Simulation summary

amorphous InGaZnO4 generated with a cooling rate of 3 K/ps, O atom (bonded to 3 Ga; 3.82 Å from the defect) at interstitial H (charge -1; as H on metal; nearest metals Zn at 1.7 Å, In at 1.8 Å, In at 2.8 Å, Ga at 3.3 Å and Zn at 3.5 Å) by HSE06 on r2SCAN geometries (remark: such values missed their lab check; a learned potential made the glass; usually not the lowest form at this charge) → NQCC C_Q for ¹⁷O 4.41 MHz